Calculated properties

| crystal | space group | method | result |
|---|---|---|---|
| CsIrTaO6 | Imma | DFT-r2SCAN | valence-band separation Ev1 − Ev2 within the VBM spin channel 0.02 eV |
| K2CdMnCl6 | Fm-3m | r²SCAN+U+rVV10 | valence-band separation Ev1 − Ev2 within the VBM spin channel 0.54 eV |
| BaHo2CoO5 | Pnma | r²SCAN+U | valence-band separation Ev1 − Ev2 within the VBM spin channel 0.00 eV |
| CaLaMnMoO6 | Pc | r²SCAN+U | valence-band separation Ev1 − Ev2 within the VBM spin channel 0.00 eV |
| NiFe3Cr2(PO4)6 | P1 | r²SCAN+U | valence-band separation Ev1 − Ev2 within the VBM spin channel 0.01 eV |
| CeScO2Se | P4mm | DFT-r2SCAN | valence-band separation Ev1 − Ev2 within the VBM spin channel 1.97 eV |
| CaFeSn(PO4)3 | R3c | r²SCAN+U | valence-band separation Ev1 − Ev2 within the VBM spin channel 0.02 eV |
| Sr2CoTeO6 | P21/c | r²SCAN+U | valence-band separation Ev1 − Ev2 within the VBM spin channel 0.04 eV |
| Ba2CmMoO6 | P-1 | r²SCAN+U | valence-band separation Ev1 − Ev2 within the VBM spin channel 0.71 eV |
| ZnNiAlO4 | C2/c | r²SCAN+U | valence-band separation Ev1 − Ev2 within the VBM spin channel 0.85 eV |
| FrMn(SeO4)2 | C2/m | r²SCAN+U | valence-band separation Ev1 − Ev2 within the VBM spin channel 0.58 eV |
| Sr4AlRuO8 | Cmmm | DFT-r2SCAN | valence-band separation Ev1 − Ev2 within the VBM spin channel 0.00 eV |
| La3CoInS7 | P63 | DFT-r2SCAN | valence-band separation Ev1 − Ev2 within the VBM spin channel 0.02 eV |
| Ba2MnZrTe5 | Cmc21 | r²SCAN+rVV10 | valence-band separation Ev1 − Ev2 within the VBM spin channel 0.01 eV |
| MnSe (manganese selenide) | Amm2 | DFT-r2SCAN | valence-band separation Ev1 − Ev2 within the VBM spin channel 0.33 eV |
| Cs3PuBr7 | Cm | r²SCAN+rVV10 | valence-band separation Ev1 − Ev2 within the VBM spin channel 0.03 eV |
| Cs3CoO3 | Cmcm | r²SCAN+U+rVV10 | valence-band separation Ev1 − Ev2 within the VBM spin channel 0.02 eV |
| MnGa2TeS3 | P1 | DFT-r2SCAN | valence-band separation Ev1 − Ev2 within the VBM spin channel 0.16 eV |
| CoSn(PO4)2 | P21/m | r²SCAN+U | valence-band separation Ev1 − Ev2 within the VBM spin channel 0.08 eV |
| SrMnF4 | Cmc21 | r²SCAN+U | valence-band separation Ev1 − Ev2 within the VBM spin channel 0.00 eV |
| KCuNiF6 | Ima2 | r²SCAN+U | valence-band separation Ev1 − Ev2 within the VBM spin channel 0.16 eV |
| K4LiCu3F12 | Im-3m | DFT-r2SCAN | valence-band separation Ev1 − Ev2 within the VBM spin channel 0.00 eV |
| Ac3Re2O10 | C2/m | DFT-r2SCAN | valence-band separation Ev1 − Ev2 within the VBM spin channel 0.89 eV |
| Cs3La2US6 | C2/m | r²SCAN+rVV10 | valence-band separation Ev1 − Ev2 within the VBM spin channel 0.02 eV |
| Li2Sr2UTe5 | C2/m | r²SCAN+rVV10 | valence-band separation Ev1 − Ev2 within the VBM spin channel 0.31 eV |
| ScTiO3 | R-3 | r²SCAN+U | valence-band separation Ev1 − Ev2 within the VBM spin channel 0.01 eV |
| K2MoOCl5 (potassium oxopentachloromolybdate(V)) | Pnma | r²SCAN+U+rVV10 | valence-band separation Ev1 − Ev2 within the VBM spin channel 0.00 eV |
| Ta3W(PO4)6 | R3 | r²SCAN+U | valence-band separation Ev1 − Ev2 within the VBM spin channel 0.00 eV; ΔE to VB top of opposite spin 2.67 eV |
| mullite-type GdMn2O5 | - | r²SCAN+U | valence-band separation Ev1 − Ev2 within the VBM spin channel 0.00 eV |
| AgNi(SO4)2 | C2/m | r²SCAN+U | valence-band separation Ev1 − Ev2 within the VBM spin channel 0.16 eV |
| Sr2PtNpO6 | C2/m | DFT-r2SCAN | valence-band separation Ev1 − Ev2 within the VBM spin channel 0.14 eV |
| CuMg(SO4)2 | P21/c | DFT-r2SCAN | valence-band separation Ev1 − Ev2 within the VBM spin channel 0.10 eV |